DFT results

## rhombohedral Al$_3$Cu$_3$Ni (R3m, #160), (11$\bar{2}$0) surface, slab thickness = 4.0 Å
DFT-HSE06 results
electron work function: 4.4 eV

## rhombohedral PdLa$_2$ (R$\bar{3}$m, #166)
SOGGA results
calculated bandgap energy: 0.0 eV

## Hf3Ti2In (Cmmm), (010) surface, 13.2 Å film
DFT-HSE06 results
remark: doubtful: it includes the strain energy of another functional's geometry
specific surface energy: 2.2 J m-2

## Sc2PdZn6 (C2/m)
SevenNet-0 (machine-learned potential) results
remark: doubtful: it relaxed to a cell whose proportions differ from the given one's by over 8%
incompressibility: 82 GPa